Simulation summary

## SiC (F-43m), P on C's site at the Si core of the 30° Shockley partial, Burgers vector 1/6⟨112⟩, line along ⟨110⟩, glide plane (111), core structure: glide set, with its core atoms paired along the line, one defect per 12.3 Å of line
HSE06 on r²SCAN geometries results
remark: the same calculation in r2SCAN missed its lab check in Si
defect–dislocation binding energy at EF = EV + 0.77 eV, positive for attraction: 0.97 eV
defect–dislocation binding energy at EF = EV + 2.23 eV, positive for attraction: 0.97 eV

## aluminium arsenide (#216), Cu in an interstitial site at the As core of the perfect 60° dislocation, Burgers vector 1/2⟨110⟩, line along ⟨110⟩, glide plane (111), core structure: glide set, with a 5/7 ring and a single period, one defect per 16.1 Å of line
r²SCAN results
remark: this method missed its lab check in Si; includes the potential of a charged line, which depends on the cell
defect–dislocation binding energy for q = +1, positive for attraction: 1.26 eV
defect–dislocation binding energy for q = -1, positive for attraction: 2.20 eV

## indium monophosphide (#216), Cd_In at the In core of the 90° Shockley partial dislocation, Burgers vector 1/6⟨112⟩, line along ⟨110⟩, glide plane (111), core structure: glide set, with the double-period reconstruction, one defect per 16.7 Å of line
dielectric-dependent r²SCAN hybrid on r²SCAN geometries results
remark: the same calculation in r2SCAN missed its lab check in Si; includes the potential of a charged line, which depends on the cell
dislocation binding energy (positive = attractive), EF at 64% of the gap above the VBM, charge +1 at the core and -1 in the bulk: 0.48 eV

## gallium monophosphide (#216), Ni interstitial at the Ga-core 30° Shockley partial dislocation, Burgers vector 1/6⟨112⟩, line along ⟨110⟩, glide plane (111), core structure: glide set, with its core atoms paired along the line, one defect per 15.4 Å of line
dielectric-dependent r²SCAN hybrid on r²SCAN geometries results
remark: the same calculation in r2SCAN missed its lab check in Si
defect–dislocation binding energy for q = 0, positive for attraction: 0.61 eV

## AlSb (F-43m), Fe on Al's site at the Sb core of the 30° Shockley partial, Burgers vector 1/6⟨112⟩, line along ⟨110⟩, glide plane (111), core structure: glide set, with its core atoms paired along the line, one defect per 17.5 Å of line
HSE06 on r²SCAN geometries results
remark: the same calculation in r2SCAN missed its lab check in Si
defect–dislocation binding energy for q = 0, positive for attraction: 0.42 eV

## cadmium(II) telluride (#216), Ag interstitial at the Te-core 30° Shockley partial dislocation, Burgers vector 1/6⟨112⟩, line along ⟨110⟩, glide plane (111), lowest core structure found, one defect per 18.5 Å of line
r²SCAN results
remark: this method missed its lab check in Si; includes the potential of a charged line, which depends on the cell
defect–dislocation binding energy for q = +1, positive for attraction: 1.13 eV

## columbium (#229), Ru_Nb at the 1/2⟨111⟩ edge dislocation, Burgers vector 1/2⟨111⟩, line along ⟨112⟩, glide plane (110), one defect per 8.0 Å of line
r²SCAN on PBEsol geometries results
remark: this method missed its lab check in other metals
binding energy to the dislocation (positive = attractive): 0.11 eV

## elemental silicon (#227), 90° Shockley partial dislocation with an Ta interstitial, Burgers vector 1/6⟨112⟩, line along ⟨110⟩, glide plane (111), core structure: glide set, with the single-period reconstruction, one defect per 15.4 Å of line
HSE06 on r²SCAN geometries results
remark: the same calculation in r2SCAN missed its lab check; the clean core has a lower form, which was corrected for
defect–dislocation binding energy for q = 0, positive for attraction: 1.01 eV
defect–dislocation binding energy for q = +1, positive for attraction: 1.01 eV

## gallium monoarsenide (#216), Mn on Ga's site at the As core of the perfect 60° dislocation, Burgers vector 1/2⟨110⟩, line along ⟨110⟩, glide plane (111), core structure: glide set, with a 5/7 ring and a single period, one defect per 16.0 Å of line
dielectric-dependent r²SCAN hybrid on r²SCAN geometries results
remark: the same calculation in r2SCAN missed its lab check in Si; includes the potential of a charged line, which depends on the cell
defect–dislocation binding energy for q = -1, positive for attraction: 0.61 eV

## ZnTe (F-43m), interstitial H at the Te core of the 30° Shockley partial, Burgers vector 1/6⟨112⟩, line along ⟨110⟩, glide plane (111), lowest core structure found, one defect per 17.3 Å of line
HSE06 on r²SCAN geometries results
remark: the same calculation in r2SCAN missed its lab check in Si; includes the potential of a charged line, which depends on the cell
defect–dislocation binding energy at EF = EV + 0.5 eV, positive for attraction: 1.46 eV
defect–dislocation binding energy at EF = EV + 2.08 eV, positive for attraction: 0.09 eV

## Zr (P63/mmc), Ir on Zr's site at the prismatic ⟨a⟩ edge dislocation, Burgers vector 1/3⟨11-20⟩, line along [0001], glide plane (1-100), one defect per 10.2 Å of line
PBEsol results
remark: the same calculation in r2SCAN missed its lab check in other metals
binding energy to the dislocation (positive = attractive): 1.25 eV

## germanium (#227), Si dopant at an Ge lattice site, 1/2⟨110⟩{001} Lomer edge dislocation,, Burgers vector 1/2⟨110⟩, line along ⟨110⟩, glide plane (001), core structure: 5/7 ring, one defect per 16.1 Å of line
dielectric-dependent r²SCAN hybrid on r²SCAN geometries results
remark: the same calculation in r2SCAN missed its lab check in Si; an electronic state is unsure; the crystal between the cell's cores is strongly sheared
defect–dislocation binding energy for q = 0, positive for attraction: 0.16 eV

## Au (Fm-3m), Cu on Au's site at the 1/2⟨110⟩ 60° dislocation, Burgers vector 1/2⟨110⟩, line along ⟨110⟩, glide plane (111), one defect per 8.7 Å of line
PBEsol results
remark: the same calculation in r2SCAN missed its lab check in other metals
binding energy to the dislocation (positive = attractive): 0.11 eV